TiGeRuO₆ (#102) by DFT-r2SCAN → mass density 5.77 g/cc, energy relative to competing phases 35 meV atom⁻¹, cohesive energy E_c 5.62 eV atom⁻¹
Sr₃Sn₃Bi₄ (#11), spin-unpolarized by DFT-r2SCAN → mass density 6.64 g/cc, cohesive energy E_c 2.98 eV atom⁻¹, density of states at the Fermi level 0.154 per eV per atom
Ti2In2N (R-3m) by DFT-r2SCAN → mass density 6.84 g/cc, energy relative to competing phases 35 meV atom⁻¹, cohesive energy E_c 4.72 eV atom⁻¹, density of states at the Fermi level 0.56 per eV per atom
MgCoCuZn₂As₃ (#160) by r2SCAN+rVV10 → mass density 6.06 g/cc, energy relative to competing phases 141 meV atom⁻¹, cohesive energy E_c 3.14 eV atom⁻¹, density of states at the Fermi level 0.22 per eV per atom
TiTa2AgZnSn2Ge (Cm), no spin by DFT-r2SCAN → mass density 9.68 g/cc, cohesive energy E_c 4.58 eV atom⁻¹, density of states at the Fermi level 0.405 per eV per atom
Sc₂SnB₂ (#65), spin-unpolarized by DFT-r2SCAN → mass density 4.91 g/cc, cohesive energy E_c 5.38 eV atom⁻¹, density of states at the Fermi level 0.452 per eV per atom
NiO₂ (#136) by DFT-r2SCAN → mass density 5.79 g/cc, cohesive energy E_c 4.20 eV atom⁻¹, density of states at the Fermi level 0.75 per eV per atom
Ru₂CuSn (#143) by DFT-r2SCAN → mass density 10.73 g/cc, energy relative to competing phases 91 meV atom⁻¹, cohesive energy E_c 4.91 eV atom⁻¹, density of states at the Fermi level 0.44 per eV per atom
Bi₂ZrSnS₆ (#166) by r2SCAN+rVV10 → mass density 5.76 g/cc, energy relative to competing phases 177 meV atom⁻¹, cohesive energy E_c 4.00 eV atom⁻¹, density of states at the Fermi level 0.41 per eV per atom
VSb₃S₆ (#31) by r2SCAN+rVV10 → mass density 4.40 g/cc, energy relative to competing phases 41 meV atom⁻¹, cohesive energy E_c 3.69 eV atom⁻¹
Ti₅SiSb₂H₂ (#140) by DFT-r2SCAN → mass density 6.04 g/cc, cohesive energy E_c 4.45 eV atom⁻¹, density of states at the Fermi level 0.583 per eV per atom
GaHfF₇ (#29) by r2SCAN+rVV10 → mass density 5.89 g/cc, energy relative to competing phases 12 meV atom⁻¹, cohesive energy E_c 5.35 eV atom⁻¹
Co2Be (I4/mmm) by DFT-r2SCAN → mass density 7.48 g/cc, energy relative to competing phases 12 meV atom⁻¹, cohesive energy E_c 4.52 eV atom⁻¹, density of states at the Fermi level 0.49 per eV per atom
ScZrF7 (P21) by r2SCAN+rVV10 → mass density 3.78 g/cc, cohesive energy E_c 5.99 eV atom⁻¹
Fe₈O₉(OH)₆ (#5) by r2SCAN+U+rVV10 → mass density 4.40 g/cc, energy relative to competing phases 54 meV atom⁻¹
Li₂RuNbO₆ (#7) by DFT-r2SCAN → mass density 4.99 g/cc, energy relative to competing phases 21 meV atom⁻¹, cohesive energy E_c 5.41 eV atom⁻¹
ScMoO₂ (#2) by DFT-r2SCAN → mass density 5.79 g/cc
HBO₂ (#19) by r2SCAN+rVV10 → mass density 2.72 g/cc, energy relative to competing phases 54 meV atom⁻¹, cohesive energy E_c 5.57 eV atom⁻¹ [lab value: HBO2 (phase not stated): density 2.486 g/cm³]
Mn2Pd3S6 (Im-3m) by DFT-r2SCAN → mass density 4.44 g/cc, cohesive energy E_c 3.93 eV atom⁻¹, density of states at the Fermi level 0.185 per eV per atom
Cu₂ZnGe₂ (#164) by DFT-r2SCAN → mass density 7.31 g/cc, energy relative to competing phases 206 meV atom⁻¹, cohesive energy E_c 3.25 eV atom⁻¹, density of states at the Fermi level 0.31 per eV per atom
Co₂Rh₄Be₃Al₂ (#166) by DFT-r2SCAN → mass density 7.95 g/cc, energy relative to competing phases 121 meV atom⁻¹, cohesive energy E_c 5.13 eV atom⁻¹, density of states at the Fermi level 0.29 per eV per atom
MnFe₃O₂(PO₄)₂ (#5) by r2SCAN+U → mass density 4.06 g/cc, energy relative to competing phases 23 meV atom⁻¹
Ac₂Zn₃P₄ (#11), spin-unpolarized by r2SCAN+rVV10 → mass density 6.36 g/cc, cohesive energy E_c 3.97 eV atom⁻¹
Ti3PtP2 (Pmc21) by r2SCAN+rVV10 → mass density 7.63 g/cc, energy relative to competing phases 86 meV atom⁻¹, cohesive energy E_c 5.81 eV atom⁻¹, density of states at the Fermi level 0.59 per eV per atom